First-principles data

## hcp Co in P63/mmc, Zn on Co's site
DFT (PBEsol) results
m$_{loc}$ (solute): 0.0 Bohr magnetons
total magnetization change on defect formation: -2.3 Bohr magnetons